First-principles data

1. amorphous indium gallium oxide with an atomic In:Ga ratio of 1:5, Ga atom (bonded to 4 O at 1.80 to 1.85 Å), melt-quench model no. 8, without defects: HSE06 on r2SCAN geometries (remark: such values missed their lab check; a learned potential made the glass) quadrupole interaction constant C_Q of the ⁷¹Ga nucleus -11.0 MHz
2. low-density amorphous InGaZnO<sub>4</sub> (5.53 g/cm³), Ga atom (bonded to 4 O; 3.26 Å from the defect) at interstitial H (charge +1; as a hydroxyl; nearest metals In at 2.7 Å, In at 2.8 Å, In at 3.0 Å, Ga at 3.2 Å and Ga at 3.3 Å): LAK on r2SCAN geometries (remark: such values missed their lab check; a learned potential made the glass; includes a lasting rearrangement of the glass) quadrupole interaction constant C_Q of the ⁷¹Ga nucleus 17.3 MHz
3. amorphous Ga-Zn oxide (Ga:Zn = 1:1), Ga atom (bonded to 4 O at 1.81 to 1.92 Å) (the highest in coupling of 6 such), defect-free, quenched sample 3: HSE06 on r2SCAN geometries (remark: such values missed their lab check; a learned potential made the glass) quadrupole interaction constant C_Q of the ⁷¹Ga nucleus 23.1 MHz
4. amorphous Ga-Zn oxide (Ga:Zn = 2:1), Ga atom (bonded to 4 O at 1.83 to 1.91 Å), defect-free, quenched sample 8: HSE06 on r2SCAN geometries (remark: such values missed their lab check; a learned potential made the glass) quadrupole interaction constant C_Q of the ⁷¹Ga nucleus 21.8 MHz
5. amorphous gallium zinc oxide with an atomic Ga:Zn ratio of 5:1, Ga atom (bonded to 4 O; 3.07 Å from the defect) at interstitial H (charge +1; as a hydroxyl; nearest metals Ga at 2.3 Å, Ga at 2.4 Å, Ga at 2.6 Å, Zn at 2.6 Å and Ga at 3.1 Å): DFT-r2SCAN (remark: such values missed their lab check; a learned potential made the glass; the sign means little, as η is near 1) quadrupole interaction constant C_Q of the ⁷¹Ga nucleus -9.5 MHz, electric-field-gradient (EFG) asymmetry η 0.95
6. amorphous indium gallium oxide with an atomic In:Ga ratio of 1:2, Ga atom (bonded to 5 O; 2.72 Å from the defect) at interstitial H (charge +1; as a hydroxyl; nearest metals In at 2.5 Å, In at 2.5 Å, In at 2.7 Å, Ga at 2.7 Å and Ga at 2.7 Å): HSE06 on r2SCAN geometries (remark: such values missed their lab check; a learned potential made the glass) quadrupole interaction constant C_Q of the ⁷¹Ga nucleus -16.3 MHz
7. amorphous InGaZnO_x (In/Ga/Zn molar ratio 3/2/1), Ga atom (bonded to 5 O at 1.82 to 2.07 Å), melt-quench model no. 8, without defects: DFT-r2SCAN (remark: such values missed their lab check; a learned potential made the glass) quadrupole interaction constant C_Q of the ⁷¹Ga nucleus -17.4 MHz, electric-field-gradient (EFG) asymmetry η 0.42
8. amorphous gallium zinc oxide with an atomic Ga:Zn ratio of 1:2, Ga atom (bonded to 4 O at 1.78 to 1.89 Å), melt-quench model no. 5, without defects: HSE06 on r2SCAN geometries (remark: such values missed their lab check; a learned potential made the glass) quadrupole interaction constant C_Q of the ⁷¹Ga nucleus 26.7 MHz
9. amorphous In-Ga oxide (In:Ga = 2:1), Ga atom (bonded to 5 O; 2.37 Å from the defect) at interstitial H (charge +1; as a hydroxyl; nearest metals Ga at 2.4 Å, In at 2.6 Å, Ga at 2.7 Å, In at 2.7 Å and Ga at 2.8 Å): HSE06 on r2SCAN geometries (remark: such values missed their lab check; a learned potential made the glass) quadrupole interaction constant C_Q of the ⁷¹Ga nucleus -30.0 MHz
10. amorphous InGaZnO_x (In/Ga/Zn molar ratio 1/2/1), Ga atom (bonded to 5 O; 3.08 Å from the defect) at interstitial H (charge -1; as a hydroxyl; nearest metals Ga at 2.5 Å, In at 2.7 Å, In at 3.0 Å, Ga at 3.1 Å and Zn at 3.1 Å): LAK on r2SCAN geometries (remark: such values missed their lab check; a learned potential made the glass; it may ionize in a larger cell; metals trap two of the electrons, and in HSE06 such forms are almost never as stable as charge +1) quadrupole interaction constant C_Q of the ⁷¹Ga nucleus 9.4 MHz
11. amorphous Ga2O3, Ga atom (neighbours O at 1.83, 1.84, 1.88 and 1.91 Å; nearest metal Ga at 3.06 Å; 2.39 Å from the defect) at interstitial H (charge +1; as a hydroxyl; nearest metals Ga at 2.3 Å, Ga at 2.4 Å, Ga at 2.7 Å, Ga at 2.7 Å and Ga at 3.0 Å): DFT-r2SCAN (remark: such values missed their lab check; a learned potential made the glass) quadrupole interaction constant C_Q of the ⁷¹Ga nucleus 20.4 MHz, electric-field-gradient (EFG) asymmetry η 0.19
12. amorphous InGaZnO_x (In/Ga/Zn molar ratio 2/3/1), Ga atom (bonded to 5 O; 3.78 Å from the defect) at interstitial H (charge -1; as H on metal; nearest metals Zn at 1.7 Å, Zn at 2.0 Å, In at 2.4 Å, In at 2.8 Å and Ga at 3.6 Å): HSE06 on r2SCAN geometries (remark: such values missed their lab check; a learned potential made the glass; usually not the lowest form at this charge; includes a lasting rearrangement of the glass) quadrupole interaction constant C_Q of the ⁷¹Ga nucleus -13.1 MHz
13. amorphous In-Ga-Zn oxide (In:Ga:Zn = 1:4:1), Ga atom (bonded to 4 O; to 5 O without the defect; 2.02 Å from the defect) at an O vacancy (charge 0; the missing O was bonded to 1 In and 2 Ga; nearest metals Ga at 1.3 Å, In at 1.9 Å, Ga at 2.0 Å, Zn at 3.3 Å and Ga at 3.4 Å): LAK on r2SCAN geometries (remark: such values missed their lab check; a learned potential made the glass) quadrupole interaction constant C_Q of the ⁷¹Ga nucleus -22.4 MHz
14. amorphous InGaZnO_x (In/Ga/Zn molar ratio 2/1/2), Ga atom (bonded to 4 O; 3.58 Å from the defect) at an O vacancy holding one H (charge +1; as H on metal; the missing O was bonded to 2 In and 1 Zn; nearest metals In at 2.0 Å, Zn at 2.1 Å, In at 2.1 Å, Zn at 2.9 Å and Ga at 3.6 Å): HSE06 on r2SCAN geometries (remark: such values missed their lab check; a learned potential made the glass) quadrupole interaction constant C_Q of the ⁷¹Ga nucleus 22.1 MHz